Simulation summary

Compound; Symmetry; System; Theory; Remark; Mean electron effective mass [m_e]; lab value
Al8Ga2P4Sb5As; C2, No. 5; +2% biaxial strain in the (001) plane; DFT-PBEsol; -; 0.14; -
AcCd2BiO6 (actinium cadmium bismuth oxide); R3, No. 146; -; mBJ; -; 0.43; -
AgAu3Al4O8 (silver gold aluminum oxide); R-3m, No. 166; -; DFT-PBEsol; -; 0.64; -
YAlN2 (yttrium aluminum nitride); C2/m, No. 12; -; DFT-r2SCAN; -; 0.39; -
Na2MgC2O6; R-3; -; DFT-PBEsol; -; 1.17; -
keatite (silica); -; -1.5% uniaxial strain along [110]; DFT-PBEsol; -; 0.54; SiO2 (amorphous): electron mass 0.5 m_e (film, tunnelling effective mass, thermally grown thin oxide, Fowler-Nordheim tunnelling)
NbTa2PO10; Cm, No. 8; -; DFT-PBEsol; -; 1.01; -
Rb4ZnCdSiSn; Cm; -; mBJ; -; 0.78; -
Bi4As2Te3; P-3m1; -; mTASK; -; 0.13; -
BePbN2 (beryllium lead nitride); I-42d, No. 122; -; GLLB-SC; -; 0.12; -
Sn6H14O5; C2, No. 5; at 3 GPa; optB88-vdW; -; 0.58; -
Ga2BAs3; Cmc21, No. 36; -; DFT-PBEsol; doubtful: the gap is so narrow that the bands may be inverted; 0.17; -